Calculated properties

With BEEF-vdW, we obtain for SnGeSeTe in R3m a volume of 30.1 Å³ per atom. With r2SCAN+rVV10, we obtain for trigonal HfNi$_{2}$P$_{2}$ in P$\bar{3}$m1 a calculated band gap of 0.00 eV. With mBEEF, we obtain for tetragonal PdRu$_{7}$Si$_{4}$ in I$\bar{4}$2m a formation energy of -0.18 eV per atom. Calculations on tetragonal CaInN in P4/nmm with DFT (PBEsol) yield a density of states within about 0.2 eV of the Fermi level of 0.125 states/eV per atom. Calculations on tetragonal Fe$_{5}$SiAs in P4/mmm (under biaxial strain of -1% in the (001) plane) with DFT-LDA yield a magnetic moment of 1.17 μB per atom. Calculations on orthorhombic La$_{2}$ZrScGe$_{2}$ in Immm with PET-OMAD-S (machine-learned potential) yield a lowest optical phonon at the zone centre (negative if imaginary) of 84.68 cm⁻¹. Measurements on ZnSe (sphalerite, F-43m) find a band gap of 2.58 eV (at Γ). Calculations on ZnSe in R3m with HSE06 hybrid DFT yield a calculated smallest direct gap of 2.460 eV. Calculations on orthorhombic SrScAgSe$_{3}$ in Cmcm with r2SCAN meta-GGA yield a density of 5.471 g/cm³, a mean distance to the nearest neighbour of 2.694 Å, a lattice constant a of 4.082 Å, a lattice constant b of 13.64 Å, a lattice constant c of 10.41 Å and a mean distance from the Sc site to its 6 nearest neighbours of 2.815 Å. Calculations on FeSi in Pm-3m with rev-vdW-DF2 yield a volume of 10.4 Å³ per atom. Calculations on tetragonal TaVNbRu in P4mm with DFT (PBEsol) yield a formation energy of -0.20 eV per atom. Calculations on monoclinic AlSbO$_{4}$ in P2/c (keeping the AlVO$_{4}$ lattice) with DFT (PBEsol) yield a lowest optical phonon at the zone centre (negative if imaginary) of 180.5 cm⁻¹, a mean electronic relative permittivity of 3.923 and a long-wavelength refractive index (mean over directions) of 1.981. Calculations on trigonal In$_{3}$BP$_{3}$Sb in P3m1 (keeping the Ga$_{3}$BP$_{3}$Sb lattice) with DFT (PBEsol) yield a lowest optical phonon at the zone centre (negative if imaginary) of -79.37 cm⁻¹. With rVV10, we obtain for monoclinic GaGeTe in C2/m a volume of 29.2 Å³ per atom. With r2SCAN-L, we obtain for cubic ScAuCo$_{4}$ in F$\bar{4}$3m (remark: doubtful: it includes the strain energy of another functional's geometry) a formation energy of -0.19 eV per atom. Calculations on triclinic Mg$_{2}$AsP$_{7}$ in P1 (under biaxial strain of -2% in the (001) plane) with HSE06 hybrid DFT yield a calculated band gap of 0.97 eV. With CAM-B3LYP, we obtain for monoclinic Li$_{2}$ZnThTe$_{4}$ in P2/m a volume of 29.2 Å³ per atom. With HSE06 hybrid DFT, we obtain for orthorhombic Sc$_{3}$GeSe$_{2}$ in Immm (uniaxial ε_[100] = +3%, ε$_{⊥}$ = 0) a lowest optical phonon at the zone centre (negative if imaginary) of 108.5 cm⁻¹. With PET-MAD-S 1.6+D3(BJ) (machine-learned potential), we obtain for trigonal MoBr$_{6}$ in P$\bar{3}$1m (external pressure of 3 GPa) a volume of 25.4 Å³ per atom. Calculations on trigonal InGa$_{5}$Bi$_{6}$ in P3m1 with BEEF-vdW yield a volume of 35.8 Å³ per atom. Calculations on AuPt2Zn in P4/mmm with revTPSS (remark: doubtful: it includes the strain energy of another functional's geometry) yield a formation energy of -0.25 eV per atom. With r2SCAN meta-GGA, we obtain for tetragonal Ba$_{2}$Co$_{2}$OSe$_{2}$F$_{2}$ in I4/mmm a density of 5.972 g/cm³, a mean distance to the nearest neighbour of 2.449 Å, a lattice constant a of 4.129 Å, a lattice constant c of 19.72 Å and a mean distance from the Co site to its 2 nearest neighbours of 2.064 Å. With r2SCAN+D3(BJ)-ATM, we obtain for orthorhombic Hg$_{4}$Se$_{3}$S in Amm2 an energy of mixing from HgS and HgSe in the P42/mnm structure of 3.935 meV/atom. Calculations on triclinic Sr$_{3}$Hf$_{3}$Sb$_{2}$P$_{4}$ in P$\bar{1}$ (keeping the Ba$_{3}$Hf$_{3}$Sb$_{2}$P$_{4}$ lattice) with r2SCAN meta-GGA (remark: without LO-TO splitting) yield a highest zone-center phonon of 294 cm⁻¹. With PET-OMat-S (machine-learned potential), we obtain for hexagonal Nb$_{4}$B$_{2}$SnS in P$\bar{6}$m2 a lowest optical phonon at the zone centre (negative if imaginary) of 94.84 cm⁻¹.